DFT results

PET-OMAD-S (machine-learned potential) predicts that substitutional rhodium on the aluminum site (RhAl) (site 2 of 2) in D022 niobium trialuminide (1 out of 27) has a substitution energy of -0.42 eV. DFT-r2SCAN predicts that substitutional lithium on the potassium site (LiK) in KAcCl4 in P4/mmm, #123 (1 out of 4) has a substitution energy of 1.08 eV.